DFT results

compound & space group & system & method & remark & result \\
\hline
intralayer W interstitial in free-standing monolayer Janus 2H-WSSe & - & - & dielectric-dependent range-separated hybrid r²SCAN & the same atoms are lower as another defect; such values missed their lab check & charge-state transition level (1+/0) referenced to the VBM 0.44 eV; charge-state transition level (1+/0) under the CBM 2.32 eV; vacuum-referenced (+1/0) charge transition level -5.68 eV \\
wurtzite AlN & P63mc & B on Al's site next to a vacancy of N, in its lowest form at each charge & r2SCAN & not checked against measurements & charge-state transition level (1+/0) referenced to the VBM 3.96 eV; rate of change with pressure of E$_T$ − E$_V$ for the (+1/0) level -2 meV/GPa; shift per unit pressure of the (+1/0) trap depth measured from the conduction band edge, E$_C$ − E$_T$ 44 meV/GPa \\
freestanding monolayer 2H-MoS$_2$ under 2% biaxial tension with one Mo vacancy & - & - & r²SCAN+rVV10 with spin–orbit coupling & such values missed their lab check & charge-state transition level (1-/2-) referenced to the VBM 1.67 eV; charge-state transition level (1-/2-) under the CBM -0.38 eV; vacuum-referenced (-1/-2) charge transition level -4.34 eV \\
an extra Mg atom in amorphous MgSiO3 & - & mean over cells' lowest sites & DD-PBE0 on r²SCAN geometries & not checked against measurements; a learned potential made the glass; a charge between them is left out, as it didn't stay on the guest & charge-state transition level (2+/0) referenced to the VBM 5.39 eV \\
rhombohedral yttrium oxyfluoride & R$\bar{3}$m, #166 & Si-for-F substitution (Si$_{\mathrm{F}}$) & G0W0@r²SCAN + r²SCAN relaxation energies & a charge may not be stable; the host's gap may be too narrow; not converged with the cell's size; not checked against measurements & charge-state transition level (1-/2-) referenced to the VBM 6.07 eV \\
Mg on Sn's site in free-standing monolayer 1T-SnS2 & - & - & dielectric-dependent range-separated hybrid r²SCAN & the defect holds the carrier little better than the perfect sheet does; the same atoms are lower as another defect; such values missed their lab check & charge-state transition level (2+/1+) referenced to the VBM 0.53 eV; charge-state transition level (2+/1+) under the CBM 3.05 eV; vacuum-referenced (+2/+1) charge transition level -7.49 eV \\
O2 on P's site in free-standing monolayer phosphorene & - & - & rev-vdW-DF2 & such values missed their lab check & charge-state transition level (1+/0) referenced to the VBM -0.27 eV; charge-state transition level (1+/0) under the CBM 1.05 eV; vacuum-referenced (+1/0) charge transition level -5.42 eV; charge-state transition level (0/1-) referenced to the VBM 0.81 eV; charge-state transition level (0/1-) under the CBM -0.03 eV; vacuum-referenced (0/-1) charge transition level -4.34 eV \\
Al on Se's site in free-standing monolayer 2H-WSe2 & - & - & r²SCAN+rVV10 with spin–orbit coupling & such values missed their lab check & charge-state transition level (1+/0) referenced to the VBM -0.40 eV; charge-state transition level (1+/0) under the CBM 1.81 eV; vacuum-referenced (+1/0) charge transition level -5.49 eV; charge-state transition level (0/1-) referenced to the VBM 0.73 eV; charge-state transition level (0/1-) under the CBM 0.68 eV; vacuum-referenced (0/-1) charge transition level -4.36 eV \\
zinc-blende GaAs & F-43m & interstitial Ti, in its lowest form at each charge & HSE06 & - & charge-state transition level (2+/1+) referenced to the VBM 0.59 eV; rate of change with pressure of E$_T$ − E$_V$ for the (+2/+1) level -21 meV/GPa; shift per unit pressure of the (+2/+1) trap depth measured from the conduction band edge, E$_C$ − E$_T$ 138 meV/GPa \\
alpha-aluminum fluoride & - & As-for-Al substitution (As$_{\mathrm{Al}}$) & r²SCAN with HSE06 band edges & a charge may not be stable; the host's gap may be too narrow & charge-state transition level (0/1-) referenced to the VBM 8.75 eV; charge-state transition level (0/1-) under the CBM 1.76 eV \\
boron nitride & F$\bar{4}$3m, #216 & C-for-N substitution (C$_{\mathrm{N}}$), lowest-energy structure taken separately for each charge & r2SCAN & one charge would lose its carrier to a band; not checked against measurements & charge-state transition level (1+/0) referenced to the VBM -0.18 eV; rate of change with pressure of E$_T$ − E$_V$ for the (+1/0) level -5 meV/GPa; shift per unit pressure of the (+1/0) trap depth measured from the conduction band edge, E$_C$ − E$_T$ 8 meV/GPa \\
intralayer S_i in freestanding 1L-WS$_2$ (2H, biaxial strain ε = +2%) & - & - & r²SCAN+rVV10 with spin–orbit coupling & the same atoms are lower as another defect; such values missed their lab check & charge-state transition level (1+/0) referenced to the VBM 0.07 eV; charge-state transition level (1+/0) under the CBM 1.36 eV; vacuum-referenced (+1/0) charge transition level -5.72 eV \\